First-principles data

orthorhombic BaGeO$_3$ by DFT (r2SCAN) → Kurtz–Perry effective second-harmonic generation coefficient d$_{KP}$ 0.30 pm/V, largest nonlinear optical coefficient d with fundamental and second harmonic polarised in the same direction 0.41 pm/V, Miller's ratio 0.033 pm/V
La$_6$Ge$_3$S$_{14}$ in No. 143 by r²SCAN+SOC → intrinsic a-axis conductivity per unit relaxation time (σ$_a$/τ) at T = 900 K 0.00039 ×10¹⁸ per Ω m s, σ$_{cc}$/τ at zero doping and T = 900 K 0.0012 ×10¹⁸ per Ω m s